Calculated properties

[PBEsol] Ge2 N4 Si1(010) surface [P2_1/m, No. 11], thickness t = 4.5 Å: IP = 6.03 eV